Simulation summary

## gaseous IrH(CH3O)(acac), acac: acetylacetonate
r2SCAN-D4//ωB97X-D3(BJ) results
singlet–triplet gap (E_T − E_S): 2.9 kJ mol⁻¹

## gaseous Co(iPr-amd)3, iPr-amd: N,N'-diisopropylacetamidinato
PBE0-D3(BJ) results
energy of the triplet relative to the singlet: 38.1 kJ mol⁻¹

## gaseous RuOF4
PW6B95-D3(BJ)//ωB97X-D3(BJ) results
singlet–triplet gap (E_T − E_S): 29.9 kJ mol⁻¹

## gaseous Ir(CH3O)Cl2
ωB97M-V//ωB97X-D3(BJ) results
remark: a ground state's spin is unsure; strong spin-orbit coupling is left out
singlet–triplet gap (E_T − E_S): 13.3 kJ mol⁻¹

## gaseous CoCp(CO)(N2)
ωB97M-V//PBE0-D3(BJ) results
remark: a ground state's spin is unsure
energy of the triplet relative to the singlet: 13.0 kJ mol⁻¹

## gaseous IrH(NH2)Cl3
r2SCAN-D4//ωB97X-D3(BJ) results
remark: a ground state's spin is unsure; strong spin-orbit coupling is left out
singlet–triplet gap (E_T − E_S): -22.6 kJ mol⁻¹

## gaseous RhCl3
PW6B95-D3(BJ)//ωB97X-D3(BJ) results
remark: a ground state's spin is unsure
singlet–triplet gap (E_T − E_S): -3.1 kJ mol⁻¹
energy of the quintet relative to the singlet: 22.2 kJ/mol

## gaseous NbCp(CO)3
r2SCAN-D4//ωB97X-D3(BJ) results
singlet–triplet gap (E_T − E_S): 11.9 kJ mol⁻¹

## gaseous Zr(NMe2)2
PBE0-D3(BJ) results
remark: a ground state's spin is unsure
energy of the triplet relative to the singlet: -0.5 kJ mol⁻¹

## gaseous Ru(CH2CHCH2)2
PBE0-D3(BJ)//ωB97X-D3(BJ) results
singlet–triplet gap (E_T − E_S): 3.5 kJ mol⁻¹

## gaseous CoH(NH2)(CO)2(NO)
ωB97M-V//ωB97X-D3(BJ) results
remark: spin-contaminated; a species has a lower, rearranged form
singlet–triplet gap (E_T − E_S): 29.2 kJ mol⁻¹

## gaseous [W(NH2)5]2
ωB97M-V//PBE0-D3(BJ) results
remark: spin-contaminated; a ground state's spin is unsure
energy of the triplet relative to the singlet: 0.9 kJ mol⁻¹

## gaseous RhCp(CO)
PW6B95-D3(BJ)//ωB97X-D3(BJ) results
singlet–triplet gap (E_T − E_S): 2.7 kJ mol⁻¹

## gaseous [VEt4]2
r2SCAN-D4//PBE0-D3(BJ) results
remark: a ground state's spin is unsure; a species has a lower, rearranged form
energy of the triplet relative to the singlet: 0.1 kJ mol⁻¹

## gaseous TaCl3
PBE0-D3(BJ) results
remark: a ground state's spin is unsure
energy of the triplet relative to the singlet: -4.2 kJ mol⁻¹

## gaseous Mo(N(CH3)2)3(CH3O)
PW6B95-D3(BJ)//ωB97X-D3(BJ) results
singlet–triplet gap (E_T − E_S): 34.3 kJ mol⁻¹